Computed values

compound  space group  system  functional  maximum long-time d-shell magnetic moment in the paramagnetic phase [μB]  instantaneous d-shell moment (maximum over sites) [μB]
Fe₁₅Pt  Pm3̄m  -1% uniaxial strain along [001]  PBEsol+DMFT  1.852  2.389